Relaxed structures from a DFT study of these cases:
- triisobutylaluminium adsorbed on a full inhibitor layer of butanethiol (bound by BuSH → C4H9S* + ½ H2; 5.9 per nm²) on bare Mo(110)
- the reaction Al(iBu)3 → C12H26Al* + H* (by C-H scission; Al(iBu)3 = triisobutylaluminium) at a full inhibitor layer of butanethiol (bound by BuSH → C4H9S* + ½ H2; 5.9 per nm²) on bare Mo(110)
- the reaction [C4H9S]* + Al(iBu)3 → iBu* + [C4H9S]Al(iBu)2 (Al(iBu)3 = triisobutylaluminium) at a full inhibitor layer of butanethiol (bound by BuSH → C4H9S* + ½ H2; 5.9 per nm²) on bare Mo(110)
- the reaction Al(iBu)3 → Al(iBu)2* + iBu* (Al(iBu)3 = triisobutylaluminium) at a full inhibitor layer of butanethiol (bound by BuSH → C4H9S* + ½ H2; 5.9 per nm²) on bare Mo(110)
- triisobutylaluminium adsorbed on a full inhibitor layer of butanethiol (bound by BuSH → C4H9S* + ½ H2; 5.9 per nm²), less one molecule per cell, on bare Mo(110)
- the reaction Al(iBu)3 → C12H26Al* + H* (by C-H scission; Al(iBu)3 = triisobutylaluminium) at a full inhibitor layer of butanethiol (bound by BuSH → C4H9S* + ½ H2; 5.9 per nm²), less one molecule per cell, on bare Mo(110)
- the reaction [C4H9S]* + Al(iBu)3 → iBu* + [C4H9S]Al(iBu)2 (Al(iBu)3 = triisobutylaluminium) at a full inhibitor layer of butanethiol (bound by BuSH → C4H9S* + ½ H2; 5.9 per nm²), less one molecule per cell, on bare Mo(110)
- the reaction Al(iBu)3 → Al(iBu)2* + iBu* (Al(iBu)3 = triisobutylaluminium) at a full inhibitor layer of butanethiol (bound by BuSH → C4H9S* + ½ H2; 5.9 per nm²), less one molecule per cell, on bare Mo(110)

They can include metastable forms and reference structures, such as a clean host or a free molecule. Learned potentials proposed many of the starting structures, and made any amorphous part.

A slab (AlC44H99Mo88S8), relaxed in r2SCAN+rVV10 with the first 44 atoms held:
240
Lattice="12.9631 0 0 -6.1003 11.8623 0 0 0 32.5" pbc="T T F"
Mo 6.482 0 6
Mo 9.15 0.539 6
Mo 11.819 1.078 6
Mo 1.525 1.618 6
Mo 4.194 2.157 6
Mo 6.863 2.696 6
Mo 9.532 3.235 6
Mo -0.762 3.774 6
Mo 1.906 4.314 6
Mo 4.575 4.853 6
Mo 7.244 5.392 6
Mo -3.05 5.931 6
Mo -0.381 6.47 6
Mo 2.288 7.01 6
Mo 4.957 7.549 6
Mo 7.625 8.088 6
Mo -2.669 8.627 6
Mo 0 9.166 6
Mo 2.669 9.706 6
Mo 5.338 10.245 6
Mo -4.957 10.784 6
Mo -2.288 11.323 6
Mo 0 0 8.223
Mo 2.669 0.539 8.223
Mo 5.338 1.078 8.223
Mo 8.007 1.618 8.223
Mo 10.676 2.157 8.223
Mo 0.381 2.696 8.223
Mo 3.05 3.235 8.223
Mo 5.719 3.774 8.223
Mo 8.388 4.314 8.223
Mo -1.906 4.853 8.223
Mo 0.763 5.392 8.223
Mo 3.431 5.931 8.223
Mo 6.1 6.47 8.223
Mo 8.769 7.01 8.223
Mo -1.525 7.549 8.223
Mo 1.144 8.088 8.223
Mo 3.813 8.627 8.223
Mo 6.482 9.166 8.223
Mo -3.813 9.706 8.223
Mo -1.144 10.245 8.223
Mo 1.525 10.784 8.223
Mo 4.194 11.323 8.223
Mo 1.54 1.618 10.432
Mo 6.849 2.704 10.433
Mo 1.884 4.334 10.433
Mo 4.559 4.865 10.441
Mo 7.261 5.395 10.422
Mo 2.301 6.994 10.429
Mo 7.626 8.095 10.446
Mo -2.65 8.623 10.447
Mo 0.005 9.169 10.45
Mo 5.353 10.23 10.434
Mo -2.297 11.338 10.416
Mo 6.509 0.003 10.488
Mo 9.144 0.516 10.458
Mo 11.813 1.085 10.457
Mo 4.192 2.166 10.451
Mo 9.535 3.229 10.515
Mo -0.779 3.751 10.454
Mo -3.042 5.953 10.462
Mo -0.399 6.455 10.505
Mo 4.962 7.552 10.457
Mo 2.662 9.708 10.468
Mo -4.957 10.788 10.451
Mo 0.017 0.01 12.614
Mo 2.64 0.549 12.609
Mo 5.293 1.076 12.613
Mo 0.389 2.713 12.587
Mo 5.728 3.806 12.562
Mo 8.388 4.339 12.615
Mo 0.824 5.425 12.602
Mo 3.412 5.907 12.619
Mo 6.135 6.505 12.613
Mo 8.735 7.006 12.613
Mo 1.152 8.037 12.585
Mo 3.853 8.633 12.602
Mo 6.489 9.19 12.621
Mo -3.798 9.747 12.599
Mo -1.219 10.272 12.573
Mo 4.198 11.29 12.587
Mo 10.652 2.119 12.669
Mo 3.06 3.267 12.65
Mo -1.488 7.586 12.745
Mo 7.946 1.633 12.772
Mo -1.933 4.88 12.797
Mo 1.475 10.73 12.776
S 0.066 9.271 14.345
S 8.937 0.154 14.398
S 3.745 1.771 14.407
S -1.035 3.241 14.411
S 7.161 3.294 14.426
S 4.644 7.114 14.438
S -2.756 6.459 14.494
S -5.25 10.385 14.458
H 4.466 5.158 15.807
H 7.403 8.395 15.754
C 4.194 6.2 16.001
H 2.462 9.205 15.963
C 7.21 9.446 15.991
H 2.145 1.151 16.096
C 3.196 1.449 16.147
C 7.558 3.894 16.121
H 7.397 4.975 16.074
H 3.106 6.261 16.09
H 6.132 9.587 16.105
C 8.946 0.523 16.212
H -0.729 1.75 16.208
C -0.941 2.823 16.21
H -1.079 6.801 16.173
C -2.166 6.915 16.2
C 0.357 9.465 16.172
H 9.049 1.608 16.274
H 1.059 3.573 16.307
H 8.626 3.718 16.278
H 1.591 7.731 16.304
H -2.414 7.975 16.308
H 0.373 10.544 16.34
H -2.21 11.293 16.315
H 11.013 0.015 16.487
H 7.956 0.248 16.585
H 5.124 0.645 16.581
H 11.034 2.988 16.649
C 1.65 8.793 16.573
H 3.272 2.411 16.663
H -0.515 9.046 16.674
C 4.075 0.401 16.791
C 0.153 3.59 16.926
H 5.65 3.462 17.008
H -0.131 4.645 17.028
H -3.908 9.86 17.013
H 3.804 10.607 16.954
C 3.951 11.69 16.977
H 6.798 2.141 17.101
H 10.344 5.011 17.062
H 5.982 6.646 17.111
C 6.707 3.229 17.185
C 4.897 6.778 17.214
H 4.73 7.862 17.248
C -4.986 9.905 17.215
C -2.804 6.068 17.282
H 9.072 6.201 17.259
H -5.217 10.959 17.416
C 1.958 8.931 18.065
H 0.75 1.941 18.164
H 2.998 8.64 18.239
C 3.866 0.324 18.298
C 0.454 2.989 18.298
H 7.957 8.023 18.253
C 10.08 0.323 18.422
H 10.324 1.393 18.429
H 2.455 3.806 18.42
C 7.646 9.058 18.442
H 1.885 9.984 18.363
H 2.824 0.067 18.518
H 4.601 5.062 18.47
C 4.412 6.14 18.511
C 7.126 3.666 18.582
H 3.325 6.249 18.577
H 1.076 7.038 18.616
H 6.56 9.025 18.568
H -1.502 10.165 18.59
H 4.036 1.316 18.732
H 8.188 3.434 18.717
H 7.043 4.756 18.66
H -1.184 6.249 18.682
C -2.27 6.386 18.676
H -0.256 11.405 18.731
H 9.075 0.24 18.851
H -0.459 2.972 18.907
H -2.445 7.445 18.905
C 1.051 8.082 18.943
H 0.012 8.413 18.896
C -1.303 11.179 18.95
H 5.984 11.515 18.894
C 1.554 3.74 19.036
H 1.244 4.762 19.27
H 4.718 10.362 19.325
C 4.969 11.426 19.291
H 10.213 4.452 19.526
H 6.417 1.914 19.637
H 5.254 3.239 19.605
H -3.582 9.578 19.643
C 6.319 3.002 19.686
H 6.148 6.647 19.719
C -4.672 9.566 19.723
C 10.062 5.511 19.751
H 8.984 5.682 19.815
C 5.058 6.729 19.758
H 4.816 7.791 19.861
H -4.997 10.586 19.949
H 1.822 3.247 19.973
H 1.359 8.113 19.99
H -1.415 11.17 20.038
H 4.976 11.802 20.316
H 1.512 11.554 20.527
H 8.028 8.939 20.579
H 6.656 3.323 20.674
H -2.472 5.706 20.734
H 4.716 6.22 20.662
H 0.519 1.108 20.814
H 2.989 0.787 20.985
H -1.313 9.097 21.012
H 0.692 10.165 21.241
H 2.456 10.271 21.29
H -0.878 7.424 21.351
C 1.533 10.853 21.367
H -2.525 7.994 21.657
C -1.468 8.271 21.712
C 0.483 1.244 21.898
H 6.288 1.342 21.952
H 8.854 1.359 22.029
C 2.978 0.826 22.084
H 0.609 2.312 22.102
H 12.45 0.953 22.244
H 3.166 1.885 22.319
H -4.689 11.241 22.366
C 1.581 0.44 22.592
Al -1.613 11.609 22.747
C 1.452 11.619 22.683
H 9.713 0.033 22.824
C 6.265 0.589 22.751
C 8.797 0.63 22.845
C -1.096 8.653 23.14
H -0.031 8.923 23.154
H 1.444 10.888 23.502
H -2.987 9.6 23.553
C -1.921 9.862 23.606
H 6.273 1.187 23.679
H -0.685 6.594 23.731
H 8.775 1.185 23.785
C 1.489 0.615 24.105
H -2.331 7.142 24.076
C -1.28 7.449 24.062
H 1.667 1.66 24.378
H 0.504 0.335 24.485
H 2.23 0.002 24.628
H -1.727 10.031 24.678
H -0.99 7.688 25.087

A slab (C32H72Mo88S8), relaxed in r2SCAN+rVV10 with the first 44 atoms held:
200
Lattice="12.9631 0 0 -6.1003 11.8623 0 0 0 27.5" pbc="T T F"
Mo 6.482 0 6
Mo 9.15 0.539 6
Mo 11.819 1.078 6
Mo 1.525 1.618 6
Mo 4.194 2.157 6
Mo 6.863 2.696 6
Mo 9.532 3.235 6
Mo -0.762 3.774 6
Mo 1.906 4.314 6
Mo 4.575 4.853 6
Mo 7.244 5.392 6
Mo -3.05 5.931 6
Mo -0.381 6.47 6
Mo 2.288 7.01 6
Mo 4.957 7.549 6
Mo 7.625 8.088 6
Mo -2.669 8.627 6
Mo 0 9.166 6
Mo 2.669 9.706 6
Mo 5.338 10.245 6
Mo -4.957 10.784 6
Mo -2.288 11.323 6
Mo 0 0 8.223
Mo 2.669 0.539 8.223
Mo 5.338 1.078 8.223
Mo 8.007 1.618 8.223
Mo 10.676 2.157 8.223
Mo 0.381 2.696 8.223
Mo 3.05 3.235 8.223
Mo 5.719 3.774 8.223
Mo 8.388 4.314 8.223
Mo -1.906 4.853 8.223
Mo 0.763 5.392 8.223
Mo 3.431 5.931 8.223
Mo 6.1 6.47 8.223
Mo 8.769 7.01 8.223
Mo -1.525 7.549 8.223
Mo 1.144 8.088 8.223
Mo 3.813 8.627 8.223
Mo 6.482 9.166 8.223
Mo -3.813 9.706 8.223
Mo -1.144 10.245 8.223
Mo 1.525 10.784 8.223
Mo 4.194 11.323 8.223
Mo 1.535 1.62 10.443
Mo -0.761 3.755 10.437
Mo 1.895 4.325 10.446
Mo 4.55 4.868 10.432
Mo 7.266 5.383 10.421
Mo 2.29 7.007 10.445
Mo 4.958 7.546 10.448
Mo 7.62 8.097 10.435
Mo -2.653 8.623 10.45
Mo -0.003 9.163 10.442
Mo 5.349 10.238 10.439
Mo -2.303 11.348 10.407
Mo 6.507 0.004 10.484
Mo 9.146 0.514 10.464
Mo 11.814 1.083 10.454
Mo 4.201 2.169 10.463
Mo 6.871 2.698 10.461
Mo 9.541 3.224 10.514
Mo -3.041 5.949 10.461
Mo -0.396 6.451 10.494
Mo 2.666 9.713 10.46
Mo -4.962 10.785 10.455
Mo 2.662 0.546 12.585
Mo 5.293 1.07 12.636
Mo 10.69 2.169 12.62
Mo 0.407 2.692 12.598
Mo 5.746 3.789 12.563
Mo 0.815 5.402 12.599
Mo 3.419 5.886 12.625
Mo 6.12 6.49 12.598
Mo 8.736 7.015 12.585
Mo 1.174 8.037 12.57
Mo 3.846 8.632 12.592
Mo 6.477 9.174 12.607
Mo -3.806 9.751 12.608
Mo -1.195 10.264 12.556
Mo 4.189 11.327 12.608
Mo 6.86 11.859 12.628
Mo 3.057 3.254 12.677
Mo 8.405 4.352 12.655
Mo 1.476 10.729 12.74
Mo 7.975 1.596 12.783
Mo -1.903 4.859 12.753
Mo -1.473 7.596 12.77
S 7.151 3.251 14.416
S -2.789 6.396 14.413
S 4.646 7.124 14.403
S -0.066 9.225 14.381
S 3.764 1.709 14.483
S -0.952 3.36 14.494
S 7.648 10.326 14.466
S 2.8 11.814 14.495
H 10.041 2.622 15.648
H 11.33 1.403 15.69
H 7.224 8.293 15.674
H -3.057 11.686 15.781
H 1.915 1.183 15.924
C 11.102 2.459 15.852
H 4.624 5.283 15.889
C 7.038 9.339 15.938
H 2.708 9.9 15.895
C 2.969 0.899 15.959
H 2.302 6.274 15.974
H 5.957 9.499 15.993
H -1.741 9.659 16.004
C 4.441 6.343 16.074
C -0.654 9.772 16.073
H -0.442 10.846 16.083
C 2.637 10.964 16.141
H 5.626 3.3 16.221
C 6.709 3.455 16.202
C -2.401 6.593 16.2
H -1.402 6.164 16.323
H 6.922 4.503 16.432
H -2.348 7.672 16.362
H 1.634 11.181 16.514
C 3.08 6.566 16.691
H 5.245 6.744 16.703
H 4.688 11.314 16.652
H 7.234 1.474 16.809
H 9.477 4.889 16.94
H 8.559 6.384 16.937
H 2.931 7.633 16.895
C 7.404 2.503 17.146
H 8.487 2.665 17.118
H 0.669 3.096 17.062
C 9.552 5.964 17.134
H -4.131 9.634 17.072
C 3.701 11.4 17.122
H 4.713 1.073 17.193
C -1.467 2.917 17.242
H -0.275 7.986 17.218
C 7.748 9.743 17.212
C 3.641 1.303 17.256
H -1.587 4.002 17.328
C -0.09 9.061 17.284
H 0.996 9.183 17.33
H 9.663 0.597 17.362
H 0.11 1.477 17.44
H 3.562 2.389 17.392
H -5.389 10.808 17.409
C -0.056 2.538 17.666
H 3.002 4.696 17.746
H 10.785 2.476 17.956
C 2.935 5.764 17.982
H 0.772 5.804 18.074
H 7.523 7.86 18.225
H 3.931 9.542 18.183
H -2.974 11.369 18.31
C 7.308 8.917 18.417
C 3.688 10.587 18.412
C 3.037 0.585 18.46
H 1.965 0.793 18.502
H 6.22 8.987 18.526
H -1.822 9.513 18.462
C -0.735 9.632 18.546
H 5.816 2.508 18.594
C 6.896 2.677 18.575
H 3.781 5.985 18.645
C -3.004 6.22 18.584
H -0.557 10.714 18.572
H -1.968 5.889 18.727
C 1.63 6.06 18.702
H -3 7.302 18.762
H 2.676 10.578 18.835
H 7.045 3.714 18.886
H 1.561 7.123 18.936
H 5.666 11.247 18.999
C 0.16 2.8 19.151
H 7.421 0.692 19.274
H 1.206 2.696 19.443
H -0.156 3.812 19.413
C 4.668 11.149 19.434
H 9.114 4.444 19.482
H 8.021 5.83 19.476
C 7.585 1.737 19.553
H 8.665 1.906 19.563
H 1.544 5.503 19.636
C 9.064 5.529 19.6
H -3.893 9.279 19.634
C 7.982 9.356 19.711
H 10.455 0.281 19.761
H 4.747 0.711 19.795
C 3.686 0.973 19.782
H -0.429 2.106 19.756
C -0.262 9.003 19.848
H -0.481 7.934 19.871
H -5.215 10.398 19.94
H 3.615 2.05 19.956
H 0.816 9.125 19.98
H 4.749 10.515 20.319
H 3.208 0.466 20.623
H 7.217 1.872 20.573
H 9.361 5.767 20.624
H 7.664 8.745 20.558
H -0.755 9.466 20.706

A slab (AlC44H99Mo88S8), relaxed in r2SCAN+rVV10 with the first 44 atoms held:
240
Lattice="12.9631 0 0 -6.1003 11.8623 0 0 0 32.5" pbc="T T F"
Mo 6.482 0 6
Mo 9.15 0.539 6
Mo 11.819 1.078 6
Mo 1.525 1.618 6
Mo 4.194 2.157 6
Mo 6.863 2.696 6
Mo 9.532 3.235 6
Mo -0.762 3.774 6
Mo 1.906 4.314 6
Mo 4.575 4.853 6
Mo 7.244 5.392 6
Mo -3.05 5.931 6
Mo -0.381 6.47 6
Mo 2.288 7.01 6
Mo 4.957 7.549 6
Mo 7.625 8.088 6
Mo -2.669 8.627 6
Mo 0 9.166 6
Mo 2.669 9.706 6
Mo 5.338 10.245 6
Mo -4.957 10.784 6
Mo -2.288 11.323 6
Mo 0 0 8.223
Mo 2.669 0.539 8.223
Mo 5.338 1.078 8.223
Mo 8.007 1.618 8.223
Mo 10.676 2.157 8.223
Mo 0.381 2.696 8.223
Mo 3.05 3.235 8.223
Mo 5.719 3.774 8.223
Mo 8.388 4.314 8.223
Mo -1.906 4.853 8.223
Mo 0.763 5.392 8.223
Mo 3.431 5.931 8.223
Mo 6.1 6.47 8.223
Mo 8.769 7.01 8.223
Mo -1.525 7.549 8.223
Mo 1.144 8.088 8.223
Mo 3.813 8.627 8.223
Mo 6.482 9.166 8.223
Mo -3.813 9.706 8.223
Mo -1.144 10.245 8.223
Mo 1.525 10.784 8.223
Mo 4.194 11.323 8.223
Mo 11.804 1.086 10.422
Mo 4.553 4.87 10.44
Mo 7.275 5.371 10.412
Mo -3.04 5.957 10.44
Mo 4.968 7.555 10.431
Mo 7.595 8.108 10.426
Mo -2.661 8.617 10.445
Mo -0.009 9.15 10.446
Mo 2.662 9.71 10.442
Mo -2.317 11.349 10.403
Mo 9.133 0.52 10.468
Mo 1.527 1.627 10.462
Mo 4.198 2.154 10.453
Mo 6.865 2.705 10.452
Mo 9.537 3.228 10.485
Mo -0.741 3.799 10.485
Mo 1.911 4.323 10.451
Mo -0.388 6.471 10.486
Mo 2.28 6.98 10.48
Mo 5.343 10.246 10.451
Mo -4.972 10.776 10.459
Mo 0.405 11.857 10.464
Mo 6.145 6.47 12.55
Mo -1.187 10.26 12.526
Mo 2.643 0.516 12.643
Mo 5.293 1.057 12.598
Mo 10.677 2.117 12.592
Mo 0.401 2.683 12.583
Mo 5.786 3.787 12.583
Mo -1.828 4.838 12.62
Mo 3.489 5.936 12.646
Mo 8.789 6.986 12.566
Mo 1.167 8.053 12.573
Mo 3.803 8.645 12.555
Mo -3.814 9.707 12.586
Mo 4.203 11.336 12.613
Mo 6.852 11.839 12.613
Mo 7.997 1.601 12.742
Mo 3.097 3.21 12.659
Mo 8.428 4.349 12.672
Mo 6.47 9.143 12.736
Mo 1.466 10.743 12.716
Mo -1.526 7.563 12.782
Mo 0.862 5.435 12.902
H 2.473 4.695 13.706
S 3.818 1.696 14.431
S -1.19 3.308 14.406
S 5.008 7.537 14.361
S -0.163 9.202 14.37
S -5.245 10.515 14.45
S 8.835 0.023 14.474
S 7.161 3.294 14.478
S -2.946 6.382 14.541
C 0.911 5.91 15.155
H -0.13 6.228 15.299
H 1.519 6.817 15.293
H 3.239 4.352 15.542
H 10.189 1.973 15.637
C 10.649 2.94 15.846
H 9.893 3.721 15.757
H 8.298 7.34 15.865
H 3.068 0.08 16.004
H -3.178 8.269 16.032
H -1.858 9.724 15.95
C 3.284 1.145 16.112
H 0.781 3.975 16.105
H 7.297 5.032 16.117
C -3.594 7.26 16.058
C -0.77 9.727 16.051
H 2.043 10.264 16.085
H 6.063 10.744 16.143
H -0.453 10.766 16.148
C 6.884 4.021 16.172
H 5.795 4.092 16.239
H 5.042 6.065 16.203
C 5.242 7.134 16.162
H 6.804 9.134 16.183
C 7.012 10.202 16.155
C 2.18 11.345 16.159
H 2.352 1.679 16.316
C 1.266 4.939 16.306
H 1.209 11.825 16.299
H -0.054 1.678 16.377
H 6.308 7.271 16.353
C 2.76 4.692 16.461
H 5.277 0.916 16.848
H 3.233 5.622 16.776
H 3.334 7.785 16.913
H -0.596 7.824 16.994
H 4.112 11.257 17.083
C 4.339 1.384 17.171
C 11.374 2.968 17.166
H 2.961 3.953 17.244
C 4.397 7.881 17.17
H 0.808 8.834 17.2
C -0.288 8.854 17.181
H 4.629 8.951 17.154
H 9.389 0.936 17.282
C -0.594 1.825 17.32
H 7.097 2.206 17.308
H 4.546 2.455 17.264
C 7.447 3.243 17.34
H 8.537 3.204 17.275
H -1.082 3.928 17.274
H 9.361 5.497 17.303
H -4.115 10.07 17.257
C -5.069 10.606 17.317
H -4.827 11.667 17.251
C 3.135 11.716 17.271
C -3.319 6.555 17.371
H 11.825 0.897 17.509
H -0.306 5.78 17.552
H -2.247 6.57 17.596
C 0.749 5.497 17.66
H 1.265 6.463 17.81
H 10.643 2.918 17.988
H 1.171 2.774 18.1
H 7.791 7.121 18.276
C 0.386 2.088 18.45
H -3.906 8.307 18.442
H -2.438 11.614 18.382
C 3.916 0.807 18.517
H 4.465 6.217 18.523
C 8.86 7.234 18.489
H -1.915 9.331 18.498
C -0.818 9.335 18.525
H 7.268 4.957 18.625
C 4.661 7.294 18.558
H 6.844 9.277 18.642
H 2.479 10.19 18.642
C 2.604 11.278 18.631
C 7.044 3.886 18.666
C 7.209 10.309 18.652
H -0.52 10.376 18.676
H 6.317 10.939 18.731
H 0.899 1.196 18.8
H 2.999 1.301 18.848
H 5.957 3.816 18.793
H 5.728 7.391 18.79
H 1.602 11.698 18.765
H 5.939 0.568 19.246
H -0.145 2.5 19.317
Al 0.937 4.579 19.413
H -0.582 7.437 19.521
H 2.773 7.831 19.465
C 4.979 0.954 19.592
H 3.311 3.536 19.56
C 3.843 7.928 19.67
C -0.331 8.486 19.686
H 4.49 11.274 19.71
H 9.729 0.945 19.768
H 8.842 3.375 19.751
H 0.755 8.553 19.789
H 4.07 8.991 19.772
H -3.983 9.882 19.845
C 3.497 11.723 19.78
H 5.126 2.002 19.857
H 7.55 2.191 19.927
C 7.759 3.26 19.854
C 9.169 6.731 19.89
C -4.873 10.515 19.881
H -1.523 4.792 19.995
H 3.26 5.216 19.98
H 9.027 5.653 19.968
H -4.527 11.547 19.972
C 2.741 4.263 20.157
H -2.759 6.941 20.164
H 4.714 0.412 20.503
C -0.616 4.809 20.621
H 8.523 7.207 20.632
H 4.041 7.451 20.632
H -0.777 8.795 20.634
H 7.465 3.725 20.797
H 7.547 10.27 20.796
H 3.078 11.449 20.751
H -0.502 5.877 20.874
H 10.593 2.711 21.095
H -0.753 2.012 21.202
H 3.006 1.763 21.364
H 1.35 2.342 21.551
H 4.973 3.397 21.616
C 2.866 3.901 21.643
C 11.498 2.667 21.708
C 2.376 2.479 21.899
C -0.921 4.074 21.938
H 4.654 5.09 21.996
C 4.297 4.069 22.153
H 2.229 4.585 22.222
H 10.085 4.953 22.238
H 0.002 3.99 22.524
H 11.232 2.188 22.653
C -1.929 4.863 22.776
H 2.407 2.223 22.961
H -1.568 5.874 22.981
H 4.378 3.841 23.22
H -2.131 4.373 23.733

A slab (AlC44H99Mo88S8), relaxed in r2SCAN+rVV10 with the first 44 atoms held:
240
Lattice="12.9631 0 0 -6.1003 11.8623 0 0 0 32.5" pbc="T T F"
Mo 6.482 0 6
Mo 9.15 0.539 6
Mo 11.819 1.078 6
Mo 1.525 1.618 6
Mo 4.194 2.157 6
Mo 6.863 2.696 6
Mo 9.532 3.235 6
Mo -0.762 3.774 6
Mo 1.906 4.314 6
Mo 4.575 4.853 6
Mo 7.244 5.392 6
Mo -3.05 5.931 6
Mo -0.381 6.47 6
Mo 2.288 7.01 6
Mo 4.957 7.549 6
Mo 7.625 8.088 6
Mo -2.669 8.627 6
Mo 0 9.166 6
Mo 2.669 9.706 6
Mo 5.338 10.245 6
Mo -4.957 10.784 6
Mo -2.288 11.323 6
Mo 0 0 8.223
Mo 2.669 0.539 8.223
Mo 5.338 1.078 8.223
Mo 8.007 1.618 8.223
Mo 10.676 2.157 8.223
Mo 0.381 2.696 8.223
Mo 3.05 3.235 8.223
Mo 5.719 3.774 8.223
Mo 8.388 4.314 8.223
Mo -1.906 4.853 8.223
Mo 0.763 5.392 8.223
Mo 3.431 5.931 8.223
Mo 6.1 6.47 8.223
Mo 8.769 7.01 8.223
Mo -1.525 7.549 8.223
Mo 1.144 8.088 8.223
Mo 3.813 8.627 8.223
Mo 6.482 9.166 8.223
Mo -3.813 9.706 8.223
Mo -1.144 10.245 8.223
Mo 1.525 10.784 8.223
Mo 4.194 11.323 8.223
Mo 11.797 1.094 10.422
Mo -0.744 3.77 10.441
Mo 4.562 4.869 10.42
Mo 7.267 5.371 10.413
Mo 7.605 8.097 10.432
Mo -2.655 8.616 10.439
Mo -0.004 9.168 10.425
Mo 2.664 9.719 10.435
Mo 5.353 10.239 10.441
Mo -4.968 10.776 10.443
Mo -2.313 11.357 10.41
Mo 6.508 0.015 10.477
Mo 9.15 0.521 10.455
Mo 1.526 1.617 10.451
Mo 4.189 2.163 10.486
Mo 6.871 2.699 10.45
Mo 9.543 3.225 10.508
Mo 1.917 4.334 10.473
Mo -3.04 5.95 10.452
Mo -0.398 6.454 10.491
Mo 2.293 7.003 10.46
Mo 4.954 7.537 10.458
Mo 1.19 8.097 12.527
Mo -1.162 10.279 12.537
Mo 5.283 1.05 12.635
Mo 10.695 2.164 12.607
Mo 0.391 2.695 12.597
Mo 5.791 3.822 12.583
Mo 8.428 4.356 12.63
Mo 6.121 6.479 12.563
Mo 8.768 7.01 12.579
Mo 3.806 8.641 12.55
Mo -3.799 9.695 12.554
Mo 4.196 11.347 12.593
Mo 6.841 11.843 12.577
Mo 2.626 0.514 12.666
Mo 3.05 3.201 12.653
Mo 0.823 5.38 12.658
Mo -1.454 7.609 12.748
Mo 6.463 9.162 12.736
Mo 1.485 10.747 12.703
Mo 7.954 1.615 12.797
Mo -1.874 4.854 12.762
Mo 3.332 5.917 12.844
H 4.22 4.396 13.629
S 7.195 3.268 14.434
S -2.755 6.401 14.379
S 5.129 7.695 14.369
S -0.133 9.169 14.368
S -5.195 10.55 14.379
S 8.873 0.017 14.455
S 3.774 1.668 14.495
S -1 3.347 14.519
H 0.83 5.977 14.683
C 1.949 5.836 14.775
H 2.235 6.853 15.09
H 4.214 4.548 15.544
H 10.87 1.509 15.633
H 9.878 2.974 15.61
H 1.742 3.903 15.714
C 10.872 2.582 15.833
H -1.902 9.313 15.939
H -3.191 11.789 15.901
C 2.122 4.894 15.994
C -0.841 9.553 16.048
H 2.342 10.089 15.954
C 3.131 0.977 16.098
H 5.602 3.126 16.147
C 5.634 7.536 16.148
H -0.759 10.639 16.137
C 2.318 11.172 16.104
C 6.639 3.452 16.187
H 8.175 6.353 16.209
C -2.668 6.455 16.213
H 6.605 8.022 16.192
H 6.2 10.375 16.156
C 7.25 10.678 16.163
H 2.196 1.51 16.287
H 6.652 4.532 16.349
H 5.787 6.462 16.267
H 1.287 11.483 16.295
C 3.577 4.769 16.398
H -5.671 11.75 16.352
H -1.789 5.876 16.499
H -2.501 7.504 16.464
H 8.946 4.874 16.747
H 3.916 5.705 16.843
C 8.997 5.964 16.82
H 5.05 0.613 16.979
H 0.245 5.403 16.994
H -0.099 7.768 16.967
H 3.648 7.755 16.952
H 4.275 11.266 16.969
H 0.344 2.097 17.096
H 8.475 2.848 17.142
H 7.976 8.845 17.06
H -3.84 10.157 17.095
H 9.411 0.84 17.234
C 4.115 1.125 17.239
H 7.199 1.648 17.206
H 3.708 3.992 17.153
C 1.321 5.416 17.215
C 4.673 8.056 17.199
C -0.179 8.832 17.199
H 4.674 9.151 17.215
C -4.905 9.925 17.202
C 3.261 11.612 17.201
C 7.398 2.722 17.272
C 11.317 2.88 17.254
H 1.549 6.5 17.284
H 0.846 9.198 17.31
H 4.375 2.175 17.382
H -1.34 3.927 17.353
H 12.093 0.925 17.587
C -0.538 1.957 17.732
H 10.453 2.758 17.923
C 8.84 6.423 18.266
H 9.028 7.499 18.301
H -1.543 9.945 18.447
H -2.913 11.42 18.372
C 3.575 0.562 18.547
H 5.191 6.411 18.468
C -0.946 9.032 18.514
H 2.72 10.003 18.524
C 6.997 3.251 18.65
H 7.802 6.288 18.586
C 5.064 7.495 18.568
H -1.664 8.216 18.645
C 7.569 10.328 18.596
C 2.822 11.092 18.561
H 7.199 4.326 18.68
H 6.493 10.132 18.656
H -5.287 11.413 18.683
H 5.915 3.152 18.783
H 6.049 7.883 18.85
H 1.819 11.481 18.769
H 2.718 1.162 18.873
H -2.143 5.847 18.91
Al 1.612 4.967 19.128
C -0.175 2.157 19.19
C 9.784 5.725 19.228
H 5.525 0.001 19.28
H 9.581 4.653 19.274
H 0.183 3.173 19.374
H 3.494 3.231 19.351
H 3.053 7.473 19.379
H 0.602 1.471 19.531
H 4.076 4.851 19.525
H 4.769 11.084 19.519
C 4.634 0.521 19.637
H 8.812 2.615 19.643
H 9.967 0.716 19.736
C 4.063 7.78 19.676
H 0.694 8.32 19.743
C -0.037 9.128 19.731
H -3.606 9.742 19.692
H 0.521 10.063 19.733
C 3.769 11.492 19.682
H -1.044 2.032 19.843
C 7.731 2.564 19.791
H 8.026 8.6 19.844
C -4.693 9.661 19.773
H 4.938 1.527 19.926
H 7.459 1.51 19.865
C 3.271 4.179 19.858
H -0.231 6.539 19.947
H 4.014 8.842 19.92
H -0.63 4.891 20.209
H 9.706 6.126 20.241
C 0.187 5.612 20.358
H 4.283 0.005 20.533
H 4.321 7.24 20.59
H -0.607 9.078 20.662
H -4.991 10.131 20.713
H 3.417 11.142 20.656
H 7.508 3.034 20.751
H 2.892 1.864 21.376
H 5.252 2.899 21.446
C 3.367 3.977 21.379
H 1.475 2.904 21.522
H 5.428 4.652 21.536
H 2.264 6.847 21.697
C 2.519 2.789 21.825
C 4.809 3.809 21.855
H 2.974 4.87 21.877
C 0.364 5.783 21.877
H 0.878 7.888 22.004
H -1.454 6.924 22.173
C 1.32 6.918 22.241
H 0.779 4.855 22.285
H -1.669 5.183 22.377
C -0.984 6.014 22.561
H 2.541 2.666 22.911
H 4.864 3.743 22.946
H 1.547 6.912 23.31
H -0.873 6.13 23.643
